Computed values

intermetallic Nb4Co3Ni3Al2 [Pm, No. 6] by r2SCAN meta-GGA (remark: doubtful: the cell and its end members may not have kept one structure) -> energy of mixing from Nb2Co3Al and Nb2Ni3Al in the P63/mmc structure -8.763 meV/atom